DFT results

Crystal, Space group, Case, Functional, Result
K2HgO2, No. 139, conduction-band electrons, HSE06 + spin-orbit coupling, thermopower at 900 K for a doping level of 1e+18 cm⁻³ -729 μV/K; thermopower at 900 K for a doping level of 1e+19 cm⁻³ -530 μV/K; thermopower at 900 K for a doping level of 1e+20 cm⁻³ -332 μV/K; thermopower at 900 K for a doping level of 1e+21 cm⁻³ -137 μV/K
CdI2-type PtO2, -, hole carriers, HSE06 + spin-orbit coupling, thermopower at 900 K for a doping level of 1e+18 cm⁻³ 846 μV/K; thermopower at 900 K for a doping level of 1e+19 cm⁻³ 647 μV/K; thermopower at 900 K for a doping level of 1e+20 cm⁻³ 449 μV/K; thermopower at 900 K for a doping level of 1e+21 cm⁻³ 251 μV/K
DyMnO3, Pnma, at 300 K, r2SCAN+U, frequency at which the normalised accumulated lattice thermal conductivity reaches 50% 63 cm⁻¹; frequency at which the normalised accumulated lattice thermal conductivity reaches 90% 346 cm⁻¹
orthorhombic WO3, No. 60, hole carriers, HSE06 + spin-orbit coupling, maximum S²σ/τ at 300 K 28 ×10¹⁰ W/(m K² s); maximum S²σ/τ at 600 K 59 ×10¹⁰ W/(m K² s); maximum S²σ/τ at 900 K 75 ×10¹⁰ W/(m K² s)
delafossite LuAgO2, No. 166, hole carriers, HSE06 + spin-orbit coupling, thermopower at 900 K for a doping level of 1e+18 cm⁻³ 825 μV/K; thermopower at 900 K for a doping level of 1e+19 cm⁻³ 627 μV/K; thermopower at 900 K for a doping level of 1e+20 cm⁻³ 429 μV/K; thermopower at 900 K for a doping level of 1e+21 cm⁻³ 233 μV/K
BaCl2·H2O, Pnma, -, r²SCAN, average frequency weighted by the Ba partial VDOS 83 cm⁻¹; average frequency weighted by the O partial VDOS 377 cm⁻¹; average frequency weighted by the H partial VDOS 1623 cm⁻¹; average frequency weighted by the Cl partial VDOS 132 cm⁻¹
τ-MnAl, P4/mmm, -, r²SCAN, √⟨u²⟩ per Cartesian component for Mn at 298 K 0.070 angstrom; √⟨u²⟩ per Cartesian component for Al at 298 K 0.072 angstrom
Ba4InNbO8, No. 65, -, r²SCAN, average self-force constant of Ba 102 N/m; average self-force constant of In 273 N/m; average self-force constant of Nb 446 N/m; average self-force constant of O 141 N/m